{"formula": "amorphous SiO2 with 4.1 OH per 100 Å² of surface", "case": "MoCl5 adsorbed on a full inhibitor layer of acetic acid (bound by AcOH + OH* → C2H3O2* + H2O; 3.4 per nm²), less one molecule per cell,, 1.45 nm² cell, gas at 10 Pa", "xc": "transition-state theory on r2SCAN+rVV10", "remark": "not checked against measurements; one patch of a glass that a learned potential made; the slab has a lower form; with estimated vibrations", "log10(equilibrium coverage) of the molecularly adsorbed species at 400 °C, as a fraction of sites and with reactions neglected": -5.2}